First-principles data

Crystal; Symmetry; Functional; Voigt-Reuss-Hill Poisson ratio ν_VRH; Polycrystalline longitudinal sound velocity [km/s]; Shear sound speed (polycrystalline) [km/s]; ΘD (elastic) [K]
As2MoNb; Imm2, No. 44; PBEsol; 0.272; 6.184; 3.462; 451.1
InZr7; Fm-3m, No. 225; PBEsol; 0.332; 4.596; 2.305; 274.5
AlCuSc2; Amm2, No. 38; PBEsol; 0.302; 5.725; 3.050; 383.9
CuHf3N4; Pm-3m, No. 221; PBEsol; 0.260; 6.203; 3.535; 525.5
Mg3NSb; Pm-3m, No. 221; PBEsol; 0.193; 6.332; 3.904; 505.3
Ag2LaSb2Sr; P-3m1, No. 164; PBEsol; 0.271; 3.712; 2.082; 230.7
AlNi3Pt4; I4/mmm, No. 139; PBEsol; 0.318; 4.897; 2.528; 357.6
Ba2O6PdZr; Fm-3m, No. 225; PBEsol; 0.259; 6.490; 3.702; 515.0